When a (100) slab of monoclinic Cu4Co (C2/m) (10.9 Å film) is calculated with DFT (PBEsol), the total magnetic moment per atom is 0.3 Bohr magnetons per atom.